First-principles data

Task: estimate the HISS result for oxygen interstitial defect in amorphous In-Ga-Zn oxide of metal composition In:Ga:Zn = 2:3:1 (E$_{F}$ = E$_{CBM}$, μ_O = ½E(O$_{2}$), peroxide site, bond lengths at q = 0: O(1)–Ga 1.94 Å, O(1)–In 2.12 Å, O(2)–Ga 2.00 Å, O(2)–In 2.61 Å) (remark: a learned potential made the glass; not checked against measurements, and a related check on crystals missed; one site in one model; includes a lasting rearrangement of the glass).
Answer: formation energy (charge -2) -2.68 eV

Task: estimate the optB88-vdW//rev-vdW-DF2 result for atomic H adsorbed on Ru(0001) precovered with 2.5 (EtCp) per nm² (1.59 nm² cell) (remark: the same calculation in rev-vdW-DF2 missed its lab check on clean surfaces).
Answer: formation energy (against H2(g)) -0.47 eV

Task: estimate the r2SCAN meta-GGA result for Zn on Al's site near the interface of amorphous Al2O3 on amorphous InGaZn4O7 (0.4 Å into the amorphous InGaZn4O7 from interface 1, at a site bonded to 5 O, Fermi level at the VBM of amorphous InGaZn4O7, against hcp Zn and fcc Al) (remark: one site in one model; not checked against measurements).
Answer: formation energy (charge 0) 5.43 eV and formation energy (charge -1) 5.49 eV

Task: estimate the optB88-vdW//rev-vdW-DF2 result for CF3C(O)2CHC(CF3)O adsorbed on Rh(111) (remark: the same calculation in rev-vdW-DF2 missed its lab check).
Answer: formation energy (against H2O(g), CH4(g), HF(g) and H2(g)) 8.93 eV

Task: estimate the r2SCAN+rVV10//rev-vdW-DF2 result for CCNC on Al/Co-terminated CoAl(110) (remark: the same calculation in rev-vdW-DF2 missed its lab check; the slab's lower magnetic state isn't used).
Answer: formation energy (against CH4(g), NH3(g) and H2(g)) 6.11 eV

Task: estimate the rev-vdW-DF2 result for the CH$_{3}$CH$_{2}$CH/Pt(111) adsorption system (remark: this method missed its lab check).
Answer: formation energy (against CH4(g) and H2(g)) 1.65 eV

Q: What does DD-PBE0 give for interstitial N$_{2}$ in low-density a-InGaZnO$_{4}$ (5.53 g/cm³) (void-adjacent site where it sits as molecular N$_{2}$ in charge state 0, neither N bonded to a metal, E$_{F}$ at the CBM, relative to N$_{2}$ gas) (remark: a learned potential made the glass; not checked against measurements; without dispersion; one site in one model)?
A: The formation energy (charge 0) is 1.30 eV.

Q: What does HSE06 hybrid DFT give for carbon substituted for silicon near the interface of SiO$_{2}$ with the (1-100) face of 4H-SiC (5.5 Å into the 4H-SiC from interface 1, at a site bonded to 4 C, Fermi level at the VBM of 4H-SiC, against graphite and Si) (remark: one site in one model; not checked against measurements)?
A: The formation energy (charge 0) is 3.79 eV.

Q: What does r2SCAN meta-GGA give for oxygen interstitial near the heterointerface of an amorphous HfO$_{2}$ film on amorphous InGaZnO$_{4}$ (1.8 Å into the amorphous HfO2 from interface 1, bonded to 3 Hf at charge +2, bonded to 1 Ga + 2 Hf + 1 In at charge -2, Fermi level at the VBM of amorphous InGaZnO4, against O2 molecules) (remark: one site in one model; its depth differs with its charge; not checked against measurements)?
A: The formation energy (charge -2) is 2.69 eV.

Q: What does optB88-vdW//rev-vdW-DF2 give for CHCCHCHCHC on the Ru/Si-terminated CsCl-type RuSi(110) surface (remark: the same calculation in rev-vdW-DF2 missed its lab check)?
A: The formation energy (against CH4(g) and H2(g)) is 7.52 eV.

Task: estimate the optB88-vdW//rev-vdW-DF2 result for hydrogen adatom on hydrogen-precovered molybdenum (110) (9.1 × 10¹⁴ preadsorbed atoms/cm²) (1.75 nm² surface supercell) (remark: the same calculation in rev-vdW-DF2 missed its lab check on clean surfaces).
Answer: formation energy (against H2(g)) -0.70 eV

Task: estimate the HISS result for oxygen interstitial defect in amorphous In-Ga-Zn oxide of metal composition In:Ga:Zn = 4:1:1 (at a site where it rests at charge 0 as a peroxide ion, with O bonded to Zn at 2.08 Å, In at 2.16 Å, and O bonded to In at 2.18 Å, In at 2.31 Å, Zn at 2.36 Å, Fermi level at the conduction band minimum, against ½O2) (remark: a learned potential made the glass; not checked against measurements, and a related check on crystals missed; a single hole may be bound too weakly; one site in one model).
Answer: formation energy (charge -1) 0.13 eV

Task: estimate the optB88-vdW//rev-vdW-DF2 result for Ni(EtCp) adsorbed on Ni(111) (remark: the same calculation in rev-vdW-DF2 missed its lab check).
Answer: formation energy (against Ni(s), CH4(g) and H2(g)) 6.02 eV

Q: What does r2SCAN meta-GGA give for near-interface N vacancy in Al$_{2}$O$_{3}$/Al$_{0.25}$Ga$_{0.75}$N(0001) (1.5 Å into the Al0.25Ga0.75N from interface 1, the Ga face, (0001), of Al0.25Ga0.75N against Al2O3, at a site bonded to 1 Al + 3 Ga, Fermi level at the VBM of Al0.25Ga0.75N, against N2 molecules) (remark: one site in one model; not checked against measurements)?
A: The formation energy (charge 0) is 4.59 eV, the formation energy (charge -1) is 7.37 eV, the formation energy (charge -2) is 10.98 eV and the formation energy (charge -3) is 14.69 eV.

Task: estimate the rev-vdW-DF2 result for atomic hydrogen adsorbed on the Al-terminated (100) surface of RuAl with 13.0 preadsorbed fluorine atoms per nm² (1.07 nm² surface supercell) (remark: this method missed its lab check on clean surfaces; the surface itself rearranges).
Answer: formation energy (against H2(g)) -0.38 eV and change in adsorption energy from the clean surface (positive if weaker) -0.18 eV

Q: What does RPBE//rev-vdW-DF2 give for the BHI/Cu(111) adsorption system (remark: the same calculation in rev-vdW-DF2 missed its lab check; some starts fell apart, so it may be short-lived)?
A: The formation energy (against BH3(g), HI(g) and H2(g)) is -0.84 eV.